Compound & Space group & Case & Method & Cell volume per atom [A^3/atom] \\
\hline
trigonal Au2GeInLa2 & P3m1 & uniaxial strain ε = +3% along [1-100] & DFT (r2SCAN) & 25.4 \\